* tetragonal Ga3CuAu4La2 [P-4m2, No. 115], Pd on the Au site (site 3 of 3), 25% Pd-doped: WC density of states within about 0.4 eV of the Fermi level 0.574 states/eV per atom
* monoclinic InB5P3As3 [Cm, No. 8], neutral B monovacancy (site 2 of 5), supercell of 36 atoms: v2-sregTM density of states within about 0.4 eV of the Fermi level 0.095 states/eV per atom
* orthorhombic Ta5ZrC6 [Cmmm, No. 65]: PBEsol density of states within about 0.4 eV of the Fermi level 0.298 states/eV per atom
* cubic Po4S5O3 [P-43m, No. 215]: LDA density of states within about 0.4 eV of the Fermi level 0.203 states/eV per atom, highest zone-centre vibration of the computed cell 313.4 cm⁻¹
* CuTa2Sb3 [P-4m2]: PBEsol density of states within about 0.4 eV of the Fermi level 0.520 states/eV per atom
* orthorhombic MoP2 [Cmc21, No. 36], Ta on the Mo site, 1/12 substitution: HSE12 density of states within about 0.4 eV of the Fermi level 0.117 states/eV per atom
* cubic AgMgSr2 [Fm-3m, No. 225], Cd on the Mg site, 1/8 substitution: r²SCAN+SOC density of states within about 0.4 eV of the Fermi level 0.782 states/eV per atom
* rhombohedral Zn3Ca2Sr2 [R-3m, No. 166]: vdW-DF-C09 density of states within about 0.4 eV of the Fermi level 0.705 states/eV per atom